DFT results

## Ru(0001), with a full layer of H in fcc hollows versus amorphous SiO2 with 4.1 OH per nm², initial uptake of HfCl4 with no inhibitor, under 10 Pa of precursor
transition-state theory on rev-vdW-DF2//r²SCAN+rVV10 (no better than guessing on published processes) results
remark: this method missed its lab check on sticking probabilities; first steps on ideal surfaces, not a film's selectivity; one patch of a glass that a learned potential made; the limits are for a further step that takes 1 s or no time; the slab has a lower form; this approach missed its lab check on selectivity
lower limit of log10 of the uptake rate on H-covered Ru over that on SiO2 (150 °C): -18.1
lower limit of log10 of the uptake rate on H-covered Ru over that on SiO2 (250 °C): -17.4
lower limit of log10 of the uptake rate on H-covered Ru over that on SiO2 (350 °C): -16.7
upper limit of log10 of the uptake rate on H-covered Ru over that on SiO2 (150 °C): -13.4
upper limit of log10 of the uptake rate on H-covered Ru over that on SiO2 (250 °C): -11.3
upper limit of log10 of the uptake rate on H-covered Ru over that on SiO2 (350 °C): -9.5